Calculated properties

GFN1-xTB (tight binding) gives AlGa2As3 (Cm) a volume of 23.2 Å³ per atom.
r²SCAN gives Cd2Zn4S3Te2Se (No. 8) a hole mass (harmonic mean over directions) of 0.302 m_e and an energy of mixing from Cd2Zn4S3Te3 and Cd2Zn4S3Se3 in the Cm structure of 24.90 meV/atom.